Computed values

[r²SCAN+rVV10] ordered TiSi₀.₅Ge₀.₅ (Immm) (remark: doubtful: it includes the strain energy of another functional's geometry): formation energy per atom = -0.5 eV atom⁻¹